Calculated properties

* HexSH adsorbed on hydroxylated monoclinic HfO2(-111), with 2.3 terminal OH and 2.3 bridging OH per nm², coverage 0.76 per nm², intact: r2SCAN+rVV10 shortest bond from adsorbate S to surface Hf 2.82 Å, shortest hydrogen bond (S-H···O, from the adsorbate's H to the acceptor) 1.90 Å, largest change in S-H bond length on adsorption 0.025 Å